Compound & Symmetry & Case & Theory & Remark & Result \\
\hline
the reaction MoO2Cl2* → MoOCl2* + O* on Si-terminated tetragonal MoSi2(112) precovered with 7.3 H per nm² & - & 1.24 nm² cell & harmonic transition-state theory on r2SCAN+rVV10//rev-vdW-DF2 & the same calculation in rev-vdW-DF2 missed its lab check on clean surfaces' barriers; the surface itself rearranges; the layer rearranges into a higher form than its reference, and a lower one may exist; an adsorbed state may be short-lived; it may split as it lands; may be too fast, as any rise to the separated fragments isn't counted & 200 °C forward rate constant, log10(k/s⁻¹) 5.1; 300 °C forward rate constant, log10(k/s⁻¹) 6.5; 400 °C forward rate constant, log10(k/s⁻¹) 7.6 \\
aqueous oxidation of the Ge-Ge bond of GeH3-GeH3 (a cluster model of germanium) by H2O2 with HF & - & 1 mol dm⁻³ preassociated etchant, 3 further water molecules treated explicitly, oxidation in one elementary step & ωB97M-V/SMD//B3LYP-D4 & this method missed its lab check; probably too high, as this functional overestimates saddles with a long O-O bond & electronic energy of the transition state relative to the separated reactants (2 Ge-O bonds form, Ge-Ge breaks, O-O breaks and H transfer) 130.7 kJ/mol \\
single Au adatom at a close-packed step on the Ir(100) surface & - & - & PBEsol & - & ΔE(terrace → step foot) -0.192 eV \\
Ta(NtBu)(NEt2)3 adsorbed on bare Pd(111) & - & adsorbed without dissociation, 0.61/nm² & rev-vdW-DF2 & the same calculation in r2SCAN+rVV10 missed its lab check & binding energy to the surface (negative if bound) -2.30 eV \\
single silicon vacancy near the boundary between SiO$_2$ and (110) Si$_{0.75}$Ge$_{0.25}$ epitaxially strained to Si & - & 0.8 Å from interface 2 on the Si$_{0.75}$Ge$_{0.25}$ side, 1×O + 3×Si neighbours, ε$_F$ at the Si$_{0.75}$Ge$_{0.25}$ VBM, vs. Si & HSE06 & one site in one model; includes a wider rearrangement of the stack; not converged with the cell's size; not checked against measurements & defect formation energy in charge state 0 2.29 eV \\
Ca$_2$Pt$_2$Cd & Immm, orthorhombic & - & LAK & not checked against measurements & specific Sharvin conductance, (001) plane 0.360 ×10¹⁵ S/m²; specific Sharvin conductance, (100) plane 0.563 ×10¹⁵ S/m²; specific Sharvin conductance, (010) plane 0.537 ×10¹⁵ S/m²; specific Sharvin conductance, (110) plane 0.569 ×10¹⁵ S/m²; specific Sharvin conductance, (101) plane 0.559 ×10¹⁵ S/m²; specific Sharvin conductance, (011) plane 0.500 ×10¹⁵ S/m² \\
a-InZnO (In:Zn = 2:1) & - & O atom (bonded to 3 In and 1 Zn; to 4 In and 1 Zn without the defect; 2.49 Å from the defect) at an O vacancy (charge +2; the missing O was bonded to 3 In and 1 Zn; nearest metals In at 2.0 Å, Zn at 2.4 Å, In at 2.5 Å, In at 2.6 Å and Zn at 3.2 Å) & r2SCAN & not checked against measurements; a learned potential made the glass; without the cell's charged background, about 0.2 eV higher per unit of positive charge; with the core hole its sign may differ & initial-state O 1s binding energy relative to the average for oxygen in the defect-free film 0.02 eV; initial-state contribution to the O 1s binding energy shift, referenced to the same atom with no defect present -0.05 eV \\
wurtzite ZnO & P63mc & B on O's site, charge +3, B relaxed off the site, like an interstitial beside a vacancy, no free-carrier scattering, 1e20 defects/cm³, averaged over directions & r2SCAN + T-matrix and Boltzmann transport & this method missed its lab check on dopants that give free carriers & lattice thermal conductivity κ$_L$ at 300 K in the mass-only approximation for defect scattering 48.0 W/(m K) \\
a-GaZnO (Ga:Zn = 2:1) & - & O atom (neighbours Ga at 1.92 Å (which has 4 O), Ga at 1.98 Å (3 O), Ga at 2.03 Å (5 O), Zn at 2.18 Å (4 O); 2.8 Å from the defect) at interstitial H (charge -1; as H on metal; nearest metals Ga at 1.5 Å, Ga at 3.3 Å, Zn at 3.3 Å, Ga at 3.3 Å and Ga at 3.4 Å) & r2SCAN & such values missed their lab check; a learned potential made the glass; usually not the lowest form at this charge; includes a lasting rearrangement of the glass; the sign means little, as η is near 1 & ¹⁷O C_Q 2.35 MHz; asymmetry parameter η of the electric field gradient tensor 0.92 \\
thermally activated ALD of Rh on rhodium (111) with a Rh(hexafluoroacetylacetonato)(CO)$_2$ half-cycle followed by the O$_3$ half-cycle & - & doses: 10 Pa for 2 s then 100 Pa for 10 s, with 5 s purges, hfac: hexafluoroacetylacetonate & a mean-field microkinetic model on r2SCAN+rVV10//rev-vdW-DF2 (worse than guessing on published processes) & this model missed its lab check; the model has no sink for the precursor's carbon, so any that stays limits growth; the slab's lower magnetic state isn't used; no growth of Rh, with solid RhO2 favoured; that may be false, as this functional puts deposition too far uphill & net growth per cycle of rhodium at a deposition temperature of 200 °C 0.0066 atoms/nm² \\
aqueous Si–Ge oxidation reaction between H$_2$O$_2$ and the SiH$_2$(GeH$_3$)–GeH$_3$ molecular cluster model of SiGe & - & +4 explicit H2O, 1 M etchant, 1-step oxidation & LC-ωPBE-D3(BJ)/SMD//B3LYP-D4 & this method missed its lab check & ΔG$_{RC}$ relative to isolated reactants (T = 25 °C) 23.7 kJ mol⁻¹; Gibbs free energy of activation from the separated reactants, Si–O and Ge–O forming, Si–Ge and O–O breaking, 4 H transferred, T = 25 °C 147.1 kJ mol⁻¹; G$_{rel}$ of the product complex (25 °C, reference: infinitely separated reactants) -396.4 kJ mol⁻¹ \\
a-In–Ga–Zn–O with cation ratio In:Ga:Zn = 2:1:2 & - & O atom (of a hydroxyl; neighbours Zn at 1.99 Å (which has 4 O), Ga at 2.05 Å (6 O), Zn at 2.08 Å (5 O); H at 0.969 Å; 0.97 Å from the defect) at interstitial H (charge +1; as a hydroxyl; nearest metals Zn at 2.3 Å, Ga at 2.5 Å, Zn at 2.5 Å, In at 2.7 Å and Ga at 2.9 Å) & HSE06 ΔSCF on r2SCAN geometries & a learned potential made the glass; without the cell's charged background, about 0.2 eV higher per unit of positive charge & E$_B$(O 1s) − ⟨E$_B$(O 1s, defect-free film)⟩ 1.37 eV \\